With PBE, we obtain for PtPdAl2 [P4/mmm] a density of states within about 0.4 eV of the Fermi level of 0.341 states/eV per atom.

Calculations on a neutral Sn-on-S antisite (next to 1 Mo and 2 Sn) in MoReSn2S8 [Pmm2] (24-atom cell) with rev-vdW-DF2 yield a density of states within about 0.4 eV of the Fermi level of 0.343 states/eV per atom.

With r2SCAN, we obtain for a neutral N vacancy in HfZrN2 [I41/amd] (32-atom cell) a density of states within about 0.4 eV of the Fermi level of 0.311 states/eV per atom.

Calculations on a neutral As vacancy (site 1 of 3) in In6PAs3Sb2 [P3m1] (36-atom cell) with LDA yield a density of states within about 0.4 eV of the Fermi level of 0.466 states/eV per atom.

With TPSS, we obtain for TiHfCN [R3m] a density of states within about 0.4 eV of the Fermi level of 0.295 states/eV per atom.

With PBE, we obtain for MgCu2 Laves phase a density of states within about 0.4 eV of the Fermi level of 0.380 states/eV per atom.

With PBE+D3(BJ), we obtain for SrCuO2 [Cmcm] a density of states within about 0.4 eV of the Fermi level of 0.187 states/eV per atom.

With GFN1-xTB (tight binding), we obtain for the As_{Ge} defect in GeSi7 [R3] (1 of 4 replaced) a density of states within about 0.4 eV of the Fermi level of 0.236 states/eV per atom.